In4GaAs5 [R3m], neutral In vacancy (site 2 of 4), 30-atom cell
functional: WC
computed occupied-unoccupied gap: 0.000 eV

LuAl₃N₄ [P3m1, trigonal], Cd_{Al} (site 3 of 3), dopant: Cd, 8.33%
functional: HSE06
computed occupied-unoccupied gap: 0.000 eV

GeSi2 [P1], Sn substituting for Si (site 2 of 8), 1 in 16
functional: GFN1-xTB (tight binding)
computed occupied-unoccupied gap: 0.183 eV

VCoSi [F4̄3m, cubic], Pd_{Co}, dopant: Pd, 12.5%
functional: B3LYP
computed occupied-unoccupied gap: 0.000 eV

low cristobalite (silicon(IV) oxide), neutral Siᵢ, 24-atom supercell
functional: PBE0@PBE
computed occupied-unoccupied gap: 3.576 eV

ordered Sn₁.₅Si₁.₅N₄ [P6̄, hexagonal], neutral v_{N} (next to 2 Si), 28-atom supercell
functional: BLYP
computed occupied-unoccupied gap: 0.000 eV

Mo4S3Se5 [P3m1], Sb substituting for S (site 3 of 3), 1 in 9
functional: PBE+D3(BJ)
computed occupied-unoccupied gap: 0.000 eV

ordered In₀.₅Ga₀.₅P [P3m1, trigonal], neutral v_{In}, 36-atom supercell
functional: PBEsol
computed occupied-unoccupied gap: 0.000 eV